Calculated properties

Crystal & Symmetry & Case & Method & Remark & Result \\
\hline
sapphire (aluminum oxide) & - & C$_{\mathrm{O}}$–Va$_{\mathrm{O}}$ pair, charge -1, spin 1/2, about C1 symmetry, nucleus: O with 4 Al at 1.88 to 1.99 Å, 1.95 Å from the atom with the most spin & r2SCAN on HSE06 geometries & - & ¹⁷O nuclear quadrupole coupling e²Qq/h 2.65 MHz; local spin population from Voronoi analysis 0.025 electrons \\
monoclinic HfO2 & P21/c & F on O's site next to interstitial N, charge +1, spin 1/2, on the O site with 3 Hf at a mean 2.08 Å, about C1 symmetry, nucleus: O with 3 Hf at 2.04 to 2.14 Å, 2.5 Å from the atom with the most spin & HSE06 & this charge is never the stable one; the sign means little, as η is near 1 & ¹⁷O nuclear quadrupole coupling e²Qq/h 0.91 MHz; η 0.93 \\
quartz (silica) & P3$_2$21, No. 154 & O$_{\mathrm{i}}$, charge -1, spin 1/2, about C1 symmetry, nucleus: O with 2 Si at 1.69 to 1.80 Å, part of the defect, 1.98 Å from the atom with the most spin & DD-PBE0 on HSE06 geometries & the sign means little, as η is near 1 & ¹⁷O nuclear quadrupole coupling e²Qq/h 6.32 MHz \\
ZnO (zinc oxide) & - & Li$_{\mathrm{Zn}}$–Va$_{\mathrm{Zn}}$ pair, charge -2, spin 1/2, about C1 symmetry, nucleus: O with 3 Zn at 1.93 to 1.94 Å and 1 Li at 1.96 Å, 2.95 Å from the atom with the most spin & r2SCAN on HSE06 geometries & - & ¹⁷O nuclear quadrupole coupling e²Qq/h 2.59 MHz; local spin population from Voronoi analysis 0.041 electrons \\
rutile (titanium dioxide) & - & Al$_{\mathrm{Ti}}$, charge 0, spin 1/2, about C1 symmetry, nucleus: O with 3 Ti at 1.90 to 2.02 Å, 2.77 Å from the atom with the most spin, mean of 2 alike & r2SCAN on HSE06 geometries & the sign means little, as η is near 1 & ¹⁷O nuclear quadrupole coupling e²Qq/h 1.31 MHz \\
InGaZnO$_4$ (IGZO) & P2/m, No. 10 & Cr$_{\mathrm{Ga}}$, Ga and Zn ordered in rows, charge +2, spin 1/2, about Cs symmetry, nucleus: O with 1 Cr at 1.80 Å and 3 In at 2.26 to 2.40 Å, 1.8 Å from the atom with the most spin & r2SCAN on HSE06 geometries & - & ¹⁷O nuclear quadrupole coupling e²Qq/h -2.74 MHz; local spin population from Voronoi analysis 0.027 electrons \\
hafnon (hafnium silicate) & - & Si$_{\mathrm{Hf}}$, charge +2, spin 1, about C1 symmetry, nucleus: O with 1 Si at 1.64 Å and 2 Hf at 2.15 to 2.23 Å, 4.46 Å from the atom with the most spin & DD-PBE0 on HSE06 geometries & a lower, rearranged state exists; the sign means little, as η is near 1 & ¹⁷O nuclear quadrupole coupling e²Qq/h 2.10 MHz \\
rutile tin dioxide & - & C$_{\mathrm{O}}$, charge -1, spin 1/2, about C2v symmetry, nucleus: O with 3 Sn at 2.04 to 2.11 Å, 3.0 Å from the atom with the most spin, mean of 4 alike & r2SCAN on HSE06 geometries & - & ¹⁷O nuclear quadrupole coupling e²Qq/h 6.23 MHz; local spin population from Voronoi analysis 0.007 electrons \\